cubic RhZrAs [F4̄3m]; RS-DDH; computed largest energy gap near the Fermi level: 1.605 eV; computed electronic gap between occupied and empty levels: 1.605 eV